Within r²SCAN+rVV10 fit to orders, Cr2SSe2 (Pbcn, No. 60) is found to have a width of the magnon spectrum from mapping the energies of magnetic orders onto a spin model of 112 meV, a Weiss constant from a fit to ordered spin states of 455 K, a TC^MFA (total-energy mapping) of 455 K and a spin-wave stiffness D from energy mapping of 223 meV Å².